Simulation summary

La₂ZnIn(1 1 0) (space group P4/mmm) (film 13.3 angstroms in thickness) was studied in r2SCAN+SOC, where its vacuum work function equals 3.1 eV.
I substituting for Se (site 1 of 7) in a sheet of In2Ga6Se7S (1 in 14) was studied in r2SCAN (remark: doubtful), where its vacuum work function equals 4.4 eV.
Within r2SCAN+SOC, HfTiSi(0 0 1) (space group P4/nmm) (film 14.5 angstroms in thickness) is found to have a vacuum work function of 3.4 eV.
NaRhS₂(11-20) (space group P-3m1) (film 5.4 angstroms in thickness) was studied in LDA, where its vacuum work function equals 4.8 eV.
Within rev-vdW-DF2, Ta₃GeSi₅(0 0 1) (space group C2) (film 13.2 angstroms in thickness) is found to have a vacuum work function of 4.7 eV.
The (10-10) surface of Sc3GaO (space group P63/mmc) (21.0 Å film) was studied in HSE06, where its vacuum work function equals 4.0 eV.
MgInVCl₆(11-20) (space group P312) (film 12.6 angstroms in thickness) was studied in optB88-vdW (remark: doubtful), where its vacuum work function equals 5.6 eV.
Within HSE06, NbFe₄B₂(1 0 0) (space group Cmmm) (film 5.0 angstroms in thickness) (remark: doubtful) is found to have a vacuum work function of 4.3 eV.